We ran r2SCAN on gold gallium germanide (Au6GaGe) [#2] and found that its shortest Au–Ga bond length is 2.63 Å and its shortest Au–Ge bond length is 2.82 Å.

We ran r2SCAN on the Ca-Au-In compound CaAu3In2 [#191] and found that its shortest Au–In bond length is 2.81 Å and its shortest Ca–In bond length is 3.39 Å.

When beta-Sr2GeN2 is calculated with r2SCAN, the shortest Ge–N bond length is 1.85 Å and the shortest Sr–N bond length is 2.55 Å.

When NH4NO3 [P-421m] is calculated with r2SCAN+rVV10, the shortest N–H bond length is 1.03 Å and the shortest N–O bond length is 1.24 Å.